Calculated properties

Q: What does r²SCAN give for Mg on Zr's site in ZrC (Fm-3m) (remark: not checked against measurements)?
A: The solution energy of Mg relative to bulk Mg and bulk Zr is 4.63 eV.

Q: What does PBEsol on r2SCAN geometries give for an interstitial Rh atom in Ti (P6₃/mmc, no. 194) (remark: not checked against measurements)?
A: The dissolution energy of Rh, referenced to bulk Rh is 0.54 eV.

Q: What does RPBE on r2SCAN geometries give for a substitutional Rh impurity at the Al site in AlV₂C (P6₃/mmc, no. 194) (remark: not checked against measurements)?
A: The solution energy of Rh relative to bulk Rh and bulk Al is 0.05 eV.

Q: What does RPBE on r2SCAN geometries give for a substitutional Pd impurity at the Al site in Al₂Au (Fm3̄m, no. 225) (remark: not checked against measurements)?
A: The solution energy of Pd relative to bulk Pd and bulk Al is 0.29 eV.